DFT results

| formula | symmetry | functional | remark | result |
|---|---|---|---|---|
| orthorhombic Ta2MoO8 | Cmm2, No. 35 | HSE06 | doubtful: it includes the strain energy of another functional's geometry | formation energy per atom -2.57 eV/atom |
| TiPtO4 | C2/m | SCAN+rVV10 | - | harmonic mean of the directional hole effective masses 1.704 mₑ; structural energy difference relative to the Imm2 form 180.5 meV/atom |